Calculated properties

triclinic ordered LaGa₁.₅Al₀.₅N₃ (space group P1, No. 1) | DFT (PBEsol) | static relative permittivity 19
tetragonal Be1 Ge1 O6 Te1 (space group P4₂nm, No. 102) | G0W0 from r2SCAN (with r2SCAN's spin-orbit coupling added) | calculated lowest direct energy gap at the G0W0 level including spin–orbit interaction 4.24 eV | calculated Eg,dir − Eg (G0W0+SOC) 0.00 eV
rhombohedral Pb1 Se2 Sr1 (space group R3̄m, No. 166) | r2SCAN+rVV10 | formation energy per atom -1.5 eV atom⁻¹
PtSeS (space group R3m) | Meep, on r2SCAN with the gap of HSE06 | wire-grid extinction ratio (ER) at λ = 365 nm 39.3 dB | WGP transmission T (λ = 365 nm) 63 %
monoclinic Cu2 Mg1 O4 Ti1 (space group P2/m, No. 10) | DFT (r2SCAN) | volume 11 A^3/atom
triclinic B9 C12 Cu4 I5 Li1 N9 (space group P1, No. 1) | r2SCAN+rVV10 | formation energy per atom -0.7 eV atom⁻¹
rhombohedral Co1 Fe1 Si4 (space group R3̄m, No. 166) | r2SCAN, for the best-conducting or the mean polarisation (remark: above a zero of ε1 at 2.26 eV that is too damped to count) | first plasmon energy Ep (best-conducting or mean polarisation) 20.92 eV
tetragonal B1 Ga1 Ge3 O12 Si1 Tl2 (space group I4̄, No. 82) | DFT (r2SCAN) | modulus of rigidity (G) 26 GPa | modulus of elasticity 67 GPa
LiAgS (space group R-3m) | r2SCAN+D4 | volumetric mass density 4.70 g/cm3 | formation energy with respect to competing phases 32 meV atom⁻¹
orthorhombic Ca1 Ge1 (space group Cmcm, No. 63), spin-orbit: if heavy | r2SCAN with the coupling to phonons | r2SCAN electronic specific heat coefficient γ, including any spin-orbit correction 1.90 mJ/(mol K²)
tetragonal chlorine monofluoride (101) (space group I4mm, No. 107) | r2SCAN+rVV10 (remark: perhaps lowered by a distortion) | surface energy σ 0.1 J m⁻²
rhombohedral Os1 Ru3 Si4 (31̄2̄1) (space group R3, No. 146) | DFT (r2SCAN) (remark: may be polar) | surface energy σ 2.4 J m⁻²
Sc2CBr (space group R-3m) | DFT (r2SCAN) | formation energy per atom -1.2 eV atom⁻¹
cubic H6 Li2 Pd1 (space group Fm3̄m, No. 225) | r2SCAN+rVV10 | modulus of rigidity (G) 26 GPa | modulus of elasticity 61 GPa
tetragonal gallium(III) arsenate (space group I4₁md, No. 109) | hybrid DFT (HSE06) | calculated direct band gap 2.38 eV
W3B5 (space group P-62m) | DFT (r2SCAN) (remark: with spin-orbit coupling) | formation energy with respect to competing phases 125 meV atom⁻¹
tetragonal Ge3 In1 O4 Sc4 (104) (space group P4̄m2, No. 115) | DFT (r2SCAN) (remark: perhaps lowered by a distortion) | surface energy σ 0.9 J m⁻²
rhombohedral Bi7 Mo7 O30 (space group R3, No. 146) | r2SCAN+U | incompressibility 44 GPa
tetragonal Be3 Se4 Zn1 (space group P4̄m2, No. 115), carriers: holes | a model fitted to full electron-phonon transport (PBEsol, on bands fitted to HSE06's, with spin-orbit coupling) | peak directionally averaged thermoelectric power factor for holes, predicted by a model fit to full matrix elements 9.0 μW/(cm K²)
cubic Al1 Ir2 Sc1 (space group Fm3̄m, No. 225) | DFT (r2SCAN) | volume 15 A^3/atom
rhombohedral C1 Hf2 Tl1 (space group R3̄m, No. 166) | DFT (r2SCAN) | resistivity ρ at 300 K 12 μΩ cm
Ca6La6ScGa6Al6Hf6SbO48 (space group R-3) | TASK | calculated difference between the minimum direct gap and the fundamental gap with the TASK functional 0.07 eV
γ′-vanadia, temperature: 300 | derived from AMSET without the carriers' screening of phonons (r2SCAN's bands fitted to HSE06's, with spin-orbit coupling), and from the phonons' Boltzmann equation (r2SCAN+rVV10) | maximum n-type thermoelectric figure of merit at 900 K (κL scaled from 300 K) 0.3
hexagonal Ga1 Lu1 O3 (213̄0) (space group P6₃/mmc, No. 194) | DFT (r2SCAN) | surface energy σ 1.3 J m⁻²
tetragonal Ag1 As4 Ga1 Si2 (211) (space group I4̄, No. 82) | DFT (r2SCAN) | surface energy σ 0.7 J m⁻²
monoclinic Fe3 Ga1 Mn1 (space group P2₁/m, No. 11) | r2SCAN+DMFT at 600 K with a fixed double counting | relative resistivity variation (assumed scattering rate 1/τ → 0.1/τ) 1 % | DMFT power factor in the paramagnetic state at 600 K 0.1 μW/(cm K²) | κe(600 K) from paramagnetic DMFT 10.1 W m-1 K-1
monoclinic F3 Nb1 O3 Ta1 (space group Cc, No. 9) | DFT (r2SCAN) | formation energy per atom -3.2 eV atom⁻¹
tetragonal Ba2 F1 K1 O4 Si1 (space group I4/mcm, No. 140) | G0W0 from r2SCAN (with r2SCAN's spin-orbit coupling added) | calculated lowest direct energy gap at the G0W0 level including spin–orbit interaction 7.41 eV | calculated Eg,dir − Eg (G0W0+SOC) 0.32 eV
SrRh2B3 (space group I4/mmm) | DFT (PBEsol) | volumetric mass density 6.83 g/cm3 | formation energy with respect to competing phases 291 meV atom⁻¹ | total DOS at the Fermi energy 0.55 per eV per atom
orthorhombic Co1 I3 Ti4 (space group Amm2, No. 38) | DFT (r2SCAN) | volumetric mass density 4.62 g/cm3 | formation energy with respect to competing phases 145 meV atom⁻¹ | cohesive energy of the solid 3.89 eV atom⁻¹ | total DOS at the Fermi energy 0.42 per eV per atom
stannite-type CuZn₂GaSe₄ | DFT (r2SCAN) | magnetic moment per atom 0.0 μ_B/atom
triclinic In3 O6 Sn1 (space group P1̄, No. 2) | r2SCAN+rVV10 | formation energy per atom -1.8 eV atom⁻¹